Calculated properties

Formula; System; Method; Remark; Result
β-Si3N4(10-10) with 4.5 NH2 and 4.5 NH per nm²; etch step (*N)3Si(NH2) + HCl(g) → (*N)2SiCl(NH2) + *NH (HCl breaking the Si-N back bond), 1.32 nm² cell; r²SCAN+rVV10; the saddle covers only a later part of the step; zero-point energy correction to the TS energy with respect to the isolated reactants 0.14 eV
hydroxylated α-Al2O3(0001), with 15.3 bridging OH per nm²; "reaction O-AlEt2* + O3 → O-AlEt(CH2CH2-OOOH)* (oxidant's insertion; following O-H* + AlEt3 → O-AlEt2* + C2H6; the grafted Al is bonded to one O and one OH of the surface), 1.37 nm² cell"; r²SCAN+rVV10; -; "ZPE correction to the transition state energy, referenced to the separated reactants -0.10 eV; zero-point correction to ΔE_rxn, from the separated reactants to the product 0.14 eV"